DFT results

compound & symmetry & case & method & valence band maximum below the vacuum level [eV] \\
\hline
Ca$_3$W$_2$N$_6$ & I4/mmm & (101) face, 3.8 Å thick & r2SCAN & 4.8 \\